crystal & theory & remark & result \\
\hline
crystalline Mo3AlN4 on amorphous ZrO2 with 4.5 O/nm² between them & DFT (r2SCAN) & a learned potential made the glass & separated-electrode WF 5.894 eV \\
AlRe on amorphous Al2O3 & DFT (r2SCAN) & a learned potential made the glass & separated-electrode WF 4.118 eV; work of separation W_sep without relaxation 1.857 J/m2 \\
crystalline VW on amorphous HfSiO4 with 7 O/nm² between them & DFT (r2SCAN) & a learned potential made the glass & separated-electrode WF 5.338 eV; work of separation W_sep without relaxation 1.501 J/m2 \\
a-HfO2 covered by crystalline HfTiC2, with 7 interfacial O atoms per nm² & DFT (r2SCAN) & a learned potential made the glass & separated-electrode WF 5.165 eV \\
a-HfSiO4 covered by crystalline Hf3AlN4, with 2 interfacial O atoms per nm² & DFT (r2SCAN) & a learned potential made the glass & separated-electrode WF 4.311 eV; work of separation W_sep without relaxation 3.351 J/m2 \\
a-HfO2 covered by crystalline Ti3Ag, with 2 interfacial O atoms per nm² & DFT (r2SCAN) & a learned potential made the glass & separated-electrode WF 3.982 eV; work of separation W_sep without relaxation 3.976 J/m2 \\
largely disordered IrMg on amorphous Al2O3 with 7 O/nm² between them & DFT (r2SCAN) & a learned potential made the glass & separated-electrode WF 3.647 eV \\
a-HfO2 covered by largely disordered CaCd, with 7 interfacial O atoms per nm² & DFT (r2SCAN) & a learned potential made the glass & separated-electrode WF 3.161 eV \\
a-Al2O3 covered by crystalline Pd3Mo, with 7 interfacial O atoms per nm² & DFT (r2SCAN) & a learned potential made the glass & separated-electrode WF 5.581 eV; work of separation W_sep without relaxation 2.281 J/m2 \\
a-HfO2 covered by crystalline MoNb, with 4.5 interfacial O atoms per nm² & DFT (r2SCAN) & a learned potential made the glass & separated-electrode WF 5.032 eV; work of separation W_sep without relaxation 2.797 J/m2 \\
a-Al2O3 covered by crystalline WZr, with 2 interfacial O atoms per nm² & DFT (r2SCAN) & a learned potential made the glass & separated-electrode WF 3.861 eV; work of separation W_sep without relaxation 3.141 J/m2 \\
a-Al2O3 covered by crystalline Ta3ZrN4, with 7 interfacial O atoms per nm² & DFT (r2SCAN) & a learned potential made the glass & separated-electrode WF 5.535 eV \\
a-HfO2 covered by largely disordered Pb, with 7 interfacial O atoms per nm² & DFT (r2SCAN) & a learned potential made the glass & separated-electrode WF 4.622 eV \\
a-HfO2 covered by Ir3Zr & DFT (r2SCAN) & a learned potential made the glass & separated-electrode WF 3.865 eV; work of separation W_sep without relaxation 3.154 J/m2 \\
Ta3Zr on amorphous HfO2 & DFT (r2SCAN) & a learned potential made the glass & separated-electrode WF 3.594 eV; work of separation W_sep without relaxation 3.346 J/m2 \\
AuIr on amorphous HfO2 & DFT (r2SCAN) & a learned potential made the glass & separated-electrode WF 4.984 eV; work of separation W_sep without relaxation 0.622 J/m2 \\